First-principles data

K3TeO4F [P-43m] / DFT-r2SCAN / effective mass of electrons 0.76 m0
SO2 (sulfur(IV) oxide) [Aea2, No. 41] / DFT (LDA) / effective mass of electrons 1.61 m0
LiBa4Nb3O12 [Im-3m, No. 229] / DFT-r2SCAN / effective mass of electrons 0.88 m0
Ag2LiSbS4 [I-42m, No. 121] / WC (remark: doubtful: the gap is so narrow that the bands may be inverted) / effective mass of electrons 0.11 m0